{"formula": "CuYF₅", "sg": "C2/c", "xc": "r²SCAN", "compression modulus [GPa]": 84}
{"formula": "V₂BaF₆", "sg": "P-31m", "xc": "r²SCAN+U", "compression modulus [GPa]": 64}
{"formula": "GaZn₂Ir₄Ti", "sg": "P4/mmm", "xc": "r²SCAN", "compression modulus [GPa]": 247}
{"formula": "LaPdIrO6", "sg": "P-31c", "xc": "r²SCAN", "compression modulus [GPa]": 147}